DFT results

Task: estimate the r2SCAN+rVV10 result for the (40-1) face of In3Te2Se2 (space group C2/m, monoclinic).
Answer: work function 4.55 eV

Task: estimate the r2SCAN result for the (110) face of Mo3Fe3C (space group Fd-3m, cubic).
Answer: surface energy 2.80 J/m2